[r2SCAN] ThCr2Si2-type YIr2Si2: resistivity at 300 K = 18 μΩ cm
[r2SCAN] LiYCu2P2 [P-3m1, trigonal]: resistivity at 300 K = 40 μΩ cm